HISS predicts that V_N + Cl near the Si2N2O/Si(001) interface (at a depth of 0.2 Å in the Si from interface 1) (remark: one site in one model; the defect moves or rebonds away from this site; not checked against measurements) has a passivation reaction energy (negative if exothermic) exchanging atoms with Cl2 molecules (Fermi level at mid-gap of Si) of -0.87 eV and a passivation reaction energy (negative if exothermic) from HCl, releasing 1/2 H2 (Fermi level at mid-gap of Si) of 0.15 eV.

r²SCAN predicts that a regular Si-Si bond near the Si4O5N2/Si(001) interface with an Cl atom added (at a depth of 1.0 Å in the Si from interface 1) (remark: one site in one model; the passivant doesn't stay bonded at the defect; not checked against measurements) has a passivation reaction energy (negative if exothermic) exchanging atoms with Cl2 molecules (Fermi level at mid-gap of Si) of -0.82 eV and a passivation reaction energy (negative if exothermic) from HCl, releasing 1/2 H2 (Fermi level at mid-gap of Si) of 0.15 eV.

HSE predicts that the Cl-decorated Ge dangling-bond defect (two Ge-Ge back bonds, one Ge-O back bond) close to the Ge(001)-Al2O3 interface (distance from interface 2 0.2 Å, within Ge, underside (001) face adjoining Al2O3) (remark: one site in one model; the site was built around H, so may be tight; a lower structure may be missing; not checked against measurements) has a passivation reaction energy (negative if exothermic) exchanging atoms with Cl2 molecules (Fermi level at mid-gap of Ge) of -0.37 eV and a passivation reaction energy (negative if exothermic) from HCl, releasing 1/2 H2 (Fermi level at mid-gap of Ge) of 0.61 eV.

HSE gives a V_O–Cl pair near the Al2O3/In0.5Ga0.5As(001) heterointerface, cation-terminated substrate (0.1 Å deep in In0.5Ga0.5As, from interface 1 at its cation-terminated top (001) face bordering Al2O3) (remark: one site in one model; includes a wider rearrangement of the stack; not checked against measurements) a passivation reaction energy (negative if exothermic) exchanging atoms with Cl2 molecules (Fermi level at mid-gap of In0.5Ga0.5As) of -1.26 eV and a passivation reaction energy (negative if exothermic) from HCl, releasing 1/2 H2 (Fermi level at mid-gap of In0.5Ga0.5As) of -0.28 eV.

HISS predicts that an O vacancy plus Cl close to the interface between amorphous Al2O3 and a MoS2 monolayer (within non-crystalline Al2O3, 1.5 Å from interface no. 1) (remark: one site in one model; includes a wider rearrangement of the stack; a lower structure may be missing; not checked against measurements) has a passivation reaction energy (negative if exothermic) exchanging atoms with Cl2 molecules (Fermi level at mid-gap of monolayer MoS2) of -1.47 eV and a passivation reaction energy (negative if exothermic) from HCl, releasing 1/2 H2 (Fermi level at mid-gap of monolayer MoS2) of -0.45 eV.